Calculated properties

Within HSE06+D3, CsBaSb (P4/nmm) is found to have a computed Eg (direct) of 1.78 eV, a computed electronic band gap Eg with SOC included of 1.66 eV, a D_calc of 4.44 g/cm^3 and a signed distance to the hull of all other phases (positive above) of 64 meV atom⁻¹.